DFT (PBEsol) gives a neutral lanthanum vacancy defect in LaRhSi2 (P21/m, monoclinic) (relative to the pure elements, supercell of 32 atoms) a defect formation energy of 4.0 eV.